According to PBE, a 2D form of WSSe has a mean 2D Young's modulus of 126.7 N/m.
According to PBE, a 2D form of molybdenum diselenide has a mean 2D Young's modulus of 103.7 N/m.
At the MACE-MPA-0 (machine-learned potential) level, a sheet of WTe2 shows a mean 2D Young's modulus of 98.35 N/m.
According to PBEsol, a sheet of BN has a mean 2D Young's modulus of 277.0 N/m.